First-principles data

With r2SCAN, we obtain for MgNb2Co3Sb3 (space group Imm2) a V/N of 17.5 Å^3/atom.
Calculations on rhombohedral Hf19N18 (space group R-3) with r2SCAN yield a crystal density of 13.75 g/cm^3, an E_hull (compound itself excluded from the hull) of 32 meV atom⁻¹, an E_coh per atom of 7.44 eV per atom and a D(EF) of 0.26 per eV per atom.
With r2SCAN, we obtain for monoclinic NaCa3Gd4Ti3Ta4NbO28 (space group P2/m) an incompressibility of 173 GPa.
Calculations on tetragonal MgAl2Te4 (space group I-4) with r2SCAN+rVV10 yield a lattice thermal conductivity along the a axis at 300 K from the Boltzmann transport equation with r2SCAN of 4.62 W/mK, a r2SCAN lattice thermal conductivity κL in the b direction at 300 K from the phonon Boltzmann equation of 4.62 W/mK, a lattice thermal conductivity along [001] at 300 K obtained by solving the BTE with r2SCAN force constants of 6.09 W/mK, a phonon mean free path at which the normalized cumulative κL reaches 0.5 (BTE with r2SCAN, T = 300 K) of 75.0 nm, a direction-averaged phonon thermal conductivity of the isotopically pure crystal at 300 K from the Boltzmann transport equation with r2SCAN of 5.27 W/mK and a r2SCAN BTE 4ph share of heat-carrying phonon scattering at T = 300 K of 9.0 %.
With r2SCAN, we obtain for Zr4BeB3N2 (space group R3m) a bulk resistivity at room temperature of 22.4 micro-ohm cm.
With r2SCAN, we obtain for tetragonal MgRhIn (space group P4_2/mmc) a crystal density of 6.63 g/cm^3, an E_hull (compound itself excluded from the hull) of -34 meV atom⁻¹, an E_coh per atom of 3.70 eV per atom and a D(EF) of 0.31 per eV per atom.
Calculations on NaFeO2 (space group Pna21) with r2SCAN+U yield a crystal density of 3.39 g/cm^3 and an E_hull (compound itself excluded from the hull) of -53 meV atom⁻¹. Measurements on it find a density of 3.36 g/cm³ (β, orthorhombic, calculated from X-ray cell).
Calculations on TiTa3V2C (space group Fd-3m) with r2SCAN yield a maximum local magnetic moment of 0.76 μ_B, a saturation magnetisation μ_0M_s of 0.00 T, a Fermi-level spin polarization magnitude of 0.00 % and an energy change from FM to the most stable non-FM ordering of -5 meV per magnetic atom.
With r2SCAN, we obtain for the (101) face of tetragonal MgI2 (space group P4_2/mnm) an IP of 6.45 eV.
With PBEsol, we obtain for monoclinic Ti2TaMoC4 (space group P2/m) an incompressibility of 309 GPa.
With r2SCAN+rVV10, we obtain for monoclinic Te2Se (space group C2/m) a spectral bandwidth of optical hyperbolicity of 0.91 eV, a CIE 1976 a,b chroma of 0.0, a L* colour parameter of 96, an a* of 0.00, a CIE 1976 colour parameter b* of 0.0 and a plasma energy (minimum over polarisation directions) of 1.69 eV.
Calculations on rhombohedral Tl2CaTe2 (space group R-3m) (temperature: 300) with r2SCAN+rVV10 yield a lattice thermal conductivity along [001] at 300 K obtained by solving the BTE with r2SCAN force constants of 1.09 W/mK.
With r2SCAN, we obtain for trigonal CoPt2 (space group P-3m1) a V/N of 14.2 Å^3/atom.
With r2SCAN, we obtain for monoclinic Si2Te3 (space group C2) an incompressibility of 12 GPa.
Calculations on the (100) face of monoclinic PtSnO4 (space group P2/c) with r2SCAN yield a surface energy per unit area of 1.79 J/m².
Calculations on the (11-20) face of hexagonal KAuTe (space group P6_3/mmc) with r2SCAN yield a surface energy per unit area of 0.27 J/m².
With r2SCAN, we obtain for RuSi2 (space group Cmce) (temperature: 300, carriers: holes, doping: 19) an AMSET hole mobility along the second-best axis at 300 K of 1072 cm2/V·s, a POP share of the total hole scattering rate at 300 K (pure crystal) of 100 %, an intrinsic hole–polar-phonon scattering rate at 300 K of 7.6 per ps, a μp from AMSET at 300 K and 10¹⁹ holes/cm³ of 678 cm2/V·s, an AMSET-predicted p-type electrical conductivity at a carrier density of 10¹⁹ cm⁻³ and T = 300 K of 1086 S/cm and a peak thermoelectric power factor (PF) for holes along the most favorable axis calculated with AMSET at 300 K of 12.2 μW/(cm K²).
Calculations on LiTiIrSi (space group F-43m) with r2SCAN yield an incompressibility of 184 GPa.
Calculations on Lu2Br5F (space group C2) (temperature: 300, mass of: F, mass: 126.9) with Boltzmann equation in PET-MAD, on a structure that the potential relaxed and DFT didn't, with F's mass set to 126.9 yield a coherence fraction κC/κL at 300 K (MLIP, BTE, one element's mass changed) of 14.94 %, a relative contribution of four-phonon processes to the scattering of heat-carrying modes at 300 K, from the Boltzmann transport equation with a machine-learned potential and one element's atomic mass modified of 22.7 %, a mean free path above which phonons carry half of the heat at 300 K (Boltzmann transport equation, machine-learned potential, altered mass for one element) of 25.8 nm, an a-axis lattice thermal conductivity at 300 K (BTE, machine-learned potential, atomic mass of one element modified) of 0.62 W/mK, a MLIP-based phonon thermal conductivity in the b direction at 300 K from Boltzmann transport theory with one element's mass artificially altered of 0.54 W/mK and a κ_lat,c (300 K, BTE, ML potential, mass substitution on one element) of 0.54 W/mK.
Calculations on cubic Sc4O3 (space group Pm-3m) with r2SCAN yield a V/N of 12.7 Å^3/atom.
With r2SCAN, we obtain for tetragonal Mg2Cu3Al8Ge2 (space group I4/mmm) (spin-orbit: if heavy) a ρ(300 K) for 8 nm × 8 nm wire (r2SCAN, SOC-corrected where applicable) of 34.8 micro-ohm cm.
With G₀W₀@r2SCAN, we obtain for monoclinic Pd3Se4 (space group C2/m) (start: r²SCAN) a hot-electron lifetime at 2 eV (G0W0) of 2.7 fs, a λ_IMFP of electrons at an energy of 2 eV (G0W0) of 0.9 nm, an inelastic lifetime τ of 2 eV holes in the G0W0 approximation of 5.9 fs, a G0W0 hole inelastic mean free path at 2 eV of 1.9 nm and a λ_IMFP of electrons at an energy of 5 eV (G0W0) of 2.5 nm.
Calculations on the (010) face of orthorhombic CoAsO4 (space group Cmmm) (NSP calculation) with r2SCAN yield a surface energy per unit area of 0.94 J/m².
With r2SCAN, we obtain for the (001) face of triclinic K2GeH2 (space group P-1) a surface energy per unit area of 0.13 J/m².
With Meep, on r2SCAN with the gap of HSE06, we obtain for MgTi10WO24 (space group Immm) a wire-grid polarization extinction ratio (PER) at 248 nm of 41.5 dB and a wire-grid pass-axis transmission (248 nm) of 35 %.
With r2SCAN, from the optical spectrum, we obtain for hexagonal Rh2Ir (space group P6_3/mmc) a plasma frequency of the conduction electrons of 8.17 eV.
Calculations on Cd2Si3Se7S (space group Cm) with r2SCAN yield a calculated electronic band gap of 2.09 eV.
With r2SCAN+rVV10, we obtain for the (010) face of orthorhombic In5AsP4 (space group Cmc2_1) a surface energy per unit area of 0.72 J/m².
Calculations on orthorhombic ZnAl2GeN4 (space group Pmn2_1) with HSE06 yield a calculated electronic band gap of 4.42 eV.
With rev-vdW-DF2, we obtain for orthorhombic PdO2 (space group Pnnm) a V/N of 10.6 Å^3/atom.
With Boltzmann equation in r2SCAN, we obtain for hexagonal W2Be2C3 (space group P6_3/mmc) (temperature: 300) a r2SCAN BTE mode-averaged phonon linewidth normalized by frequency at 300 K of 0.26 % and a Wigner coherence term as a fraction of the total lattice thermal conductivity at 300 K (r2SCAN, Boltzmann transport) of 0.10 %.
Calculations on rhombohedral Ba4BiZr2SbO12 (space group R3) with HSE06 yield a calculated electronic band gap of 4.18 eV.